First-principles data

crystal; space group; method; mean ε2 of the transitions between bands from 800 to 2500 nm; mean absorption of a small sphere in water from 700 to 1350 nm [μm² per μm³]; mean absorption of a small sphere in water from 400 to 700 nm [μm² per μm³]
C49 HfGe₂; -; DFT-r2SCAN; 35.6; 3.6; 10.5
Sr₃In₂; I4/mmm, No. 139; r2SCAN+rVV10; 25.7; 6.8; 38.5
Fe5Ga3; Cmmm; DFT-r2SCAN; 34.8; 5.3; 19.1
VAl; Cmmm, No. 65; DFT-r2SCAN; 24.0; 3.8; 10.8
TaW; Imma; DFT-r2SCAN; 33.4; 4.4; 12.4
Sc4Sb3Se; Cmmm; DFT-r2SCAN; 8.7; 6.5; 13.3
Sc₄Pt₃Al₁₆; P4/mmm, No. 123; DFT-r2SCAN; 31.4; 3.7; 11.8
FeGe2; I4/mcm; DFT-r2SCAN; 39.8; 2.74; 7.3